Computed values

an isolated slab with 8 metal-atom layers built from bulk P21/c ZrO₂ in the (011) orientation (with 3 H2O taken up on each face per 38 Å² cell) was studied in r2SCAN+rVV10 (remark: this method missed its lab check), where its surface energy per unit area (mean of both faces, relative to the crystal and free H2O at 0 K) equals -0.19 J/m^2 and its integral adsorption energy per H₂O, starting from the uncovered film (negative for exothermic uptake) equals -1.573 eV.
Within r2SCAN+rVV10, an isolated slab with 5 metal-atom layers built from bulk P21/c HfO₂ in the (011) orientation (bare) (remark: not checked against measurements) is found to have a surface energy per unit area (mean of both faces) of 2.15 J/m^2, an energy above the bulk monoclinic (P21/c) polymorph of 1001.2 meV per cation and an abs(E_vac(top face) − E_vac(bottom face)) of 0.58 eV.